First-principles data

When In₄IrNiY₂ [Amm2] is calculated with r²SCAN (remark: metallic, and in good metals electrons carry most of the heat), the B/G is 2.39, the longitudinal speed of sound is 4.17 km/s, the shear wave velocity is 2.16 km/s, the Debye velocity is 2.42 km/s, the Debye characteristic temperature is 260 K and the minimal lattice thermal conductivity (k_min) is 0.62 W/m-K.